Compound & Space group & Case & Theory & Remark & Result \\
\hline
gaseous OsO2Cl⁺ & - & singlet, cation of: chlorodioxoosmium & ωB97X-D3(BJ) & - & harmonic vibrational wavenumber (mode 1 of 6, in increasing order) 92 cm⁻¹; harmonic vibrational wavenumber (mode 2 of 6, in increasing order) 179 cm⁻¹; harmonic vibrational wavenumber (mode 3 of 6, in increasing order) 333 cm⁻¹; harmonic vibrational wavenumber (mode 4 of 6, in increasing order) 523 cm⁻¹; harmonic vibrational wavenumber (mode 5 of 6, in increasing order) 1074 cm⁻¹; harmonic vibrational wavenumber (mode 6 of 6, in increasing order) 1155 cm⁻¹ \\
AlN(10-10) fully covered with Al–NH2 and N–H groups (one adsorbate per top-layer Al or N) & - & band of the Al-N stretch of NH2 bonded to Al (mixed with the motion of the slab's own bonds; one mode per cell) at the reacting site after the step N-H* + SiMe3(NMe2) → N-SiMe3* + HNMe2, A_cell = 0.9 nm² & rev-vdW-DF2 & the product may have lower forms & ω_harm 705 cm⁻¹ \\
alpha-quartz silicon dioxide & P3_221 & substitutional C impurity at the Si site, charge 0, C2 symmetry, local vibrational mode: the highest of 6, in a phonon gap & r2SCAN & its lab check passed, but had no case like this & harmonic vibrational wavenumber 1028 cm⁻¹; harmonic wavenumber ν̃ with the defect's carbon-12 atom replaced by carbon-13 1011 cm⁻¹ \\
4H-SiC & P63mc & C on Si's site next to Cl on C's site, 4H polytype, charge +3, Cs symmetry, local vibrational mode: the 2nd highest of 4 & HSE06 at r²SCAN's lattice & may lie within the host's longitudinal optical band & harmonic vibrational wavenumber 1021 cm⁻¹ \\
clean Si(111)-2×2 with adatoms & - & band of the bend of SiH bonded to three Si (2 modes per cell) at the reacting site after the step GeH4(g) → GeH3* + H* (at an adatom and the nearest rest atom (bare Si and bare Si)), A_cell = 1.5 nm² & rev-vdW-DF2 & the product may have lower forms & intensity-weighted harmonic frequency ΣI_iω_i/ΣI_i 603 cm⁻¹ \\
monoclinic ZrO2 & P21/c & C on O's site, charge +3, at a 3-fold site of O, C1 symmetry, local vibrational mode: the 2nd highest of 2, mainly a stretch of O-C & r2SCAN & its lab check passed, but had no case like this & harmonic vibrational wavenumber 953 cm⁻¹; harmonic wavenumber ν̃ with the defect's carbon-12 atom replaced by carbon-13 930 cm⁻¹; harmonic vibrational frequency with ¹⁸O substituted for ¹⁶O at an O site 1.40 Å from the defect C atom 938 cm⁻¹ \\
α-aluminum oxide & - & interstitial H atom neighboring the O self-interstitial, charge +1, C1 symmetry, local vibrational mode: the highest of 4, mainly a stretch of O-H & r2SCAN & rough, as the stretch pulls hard on its neighbours & harmonic vibrational wavenumber 2206 cm⁻¹; harmonic wavenumber for a supercell of 80 lattice sites with single-k-point sampling 2186 cm⁻¹; harmonic vibrational frequency of the deuterated defect (H → D) 1628 cm⁻¹; harmonic vibrational frequency with ¹⁸O substituted for ¹⁶O at an O site 1.05 Å from the defect H atom 2197 cm⁻¹ \\
zinc-blende gallium(III) arsenide & - & substitutional B impurity at the Ga site neighboring an interstitial H atom, charge 0, C3v symmetry, local vibrational mode: the highest of 4, mainly a stretch of B-H & HSE06 at r²SCAN's lattice & - & harmonic wavenumber for a supercell of 64 lattice sites with single-k-point sampling 2082 cm⁻¹ \\
gaseous Se(SH)⁻ & - & singlet, anion of: (sulfanyl)selenium & ωB97X-D3(BJ) & - & harmonic vibrational wavenumber (mode 1 of 3, in increasing order) 395 cm⁻¹; harmonic vibrational wavenumber (mode 2 of 3, in increasing order) 794 cm⁻¹; harmonic vibrational wavenumber (mode 3 of 3, in increasing order) 2701 cm⁻¹ \\
Ge(100)-2×1 saturated with one OH and one H per dimer (OH groups aligned on one side of the row) & - & band of the bend of OH bonded to Ge (3 modes per cell) at the reacting site before the step O-H* + Hf(NEtMe)4 → O-Hf(NEtMe)3* + HNEtMe, A_cell = 1.3 nm² & r²SCAN+rVV10 & - & intensity-weighted harmonic frequency ΣI_iω_i/ΣI_i 942 cm⁻¹; harmonic vibrational frequency upon H-to-D isotopic substitution 698 cm⁻¹ \\
magnesia & Fm-3m & interstitial H atom neighboring an interstitial H atom, charge 0, C3v symmetry, local vibrational mode: the 2nd highest of 4, a hindered rotation of H2, far from harmonic, 2-fold degenerate & PBEsol at r²SCAN's lattice & the structure may be metastable in r2SCAN; the structure changed as it relaxed & harmonic wavenumber for a supercell of 78 lattice sites with single-k-point sampling 1605 cm⁻¹ \\
(0001)-oriented β-Si3N4 with 6.0 NH2 and 6.0 NH surface species per nm² & - & band of the antisymmetric N-H stretch of hydrogen-bonded NH2 bonded to Si (one mode per cell) at the reacting site after the step N-H* + MoF6 → N-MoF5* + HF, A_cell = 1.5 nm² & PBEsol & such values missed their lab check in r2SCAN+rVV10; the product may have lower forms & ω_harm 3472 cm⁻¹ \\
hydroxylated (0001) surface of hexagonal La2O3 with 10.0 OH groups per square nanometer & - & band of the bend of OH bonded to three La (the 3rd highest in wavenumber of 6 such; one mode per cell), A_cell = 1.2 nm² & r²SCAN+rVV10 & such values missed their lab check in r2SCAN+rVV10; one of several forms of this termination & ω_harm 741 cm⁻¹; harmonic vibrational frequency upon H-to-D isotopic substitution 537 cm⁻¹ \\
gaseous AsO2F & - & name: fluorodioxoarsenic & ωB97X-D3(BJ) & - & harmonic vibrational wavenumber (mode 1 of 6, in increasing order) 261 cm⁻¹; harmonic vibrational wavenumber (mode 2 of 6, in increasing order) 311 cm⁻¹; harmonic vibrational wavenumber (mode 3 of 6, in increasing order) 312 cm⁻¹; harmonic vibrational wavenumber (mode 4 of 6, in increasing order) 746 cm⁻¹; harmonic vibrational wavenumber (mode 5 of 6, in increasing order) 1001 cm⁻¹; harmonic vibrational wavenumber (mode 6 of 6, in increasing order) 1122 cm⁻¹ \\
ordered Hf0.5Zr0.5O2 & Pc & substitutional C impurity at the O site neighboring a substitutional Sr impurity at the Hf site, polar orthorhombic phase, Hf and Zr in alternate (001) planes, charge +4, at a 3-fold site of O, C1 symmetry, local vibrational mode: the 5th highest of 5, mostly of atoms other than the defect's C & r2SCAN & its lab check passed, but had no case like this; the structure changed as it relaxed; may lie within the host's longitudinal optical band & harmonic vibrational wavenumber 796 cm⁻¹; harmonic wavenumber ν̃ with the defect's carbon-12 atom replaced by carbon-13 795 cm⁻¹ \\
otherwise H-terminated Si0.25Ge0.75(001)-(2×1) & - & band of the Si-Si stretch of SiH3 bonded to Si (mixed with the motion of the slab's own bonds; 2 modes per cell) at the reacting site after the step Si2H6(g) → SiH3* + SiH3* (at the two atoms of one dimer (bare Si and bare Si)), A_cell = 2.5 nm² & rev-vdW-DF2 & the product may have lower forms & intensity-weighted harmonic frequency ΣI_iω_i/ΣI_i 449 cm⁻¹ \\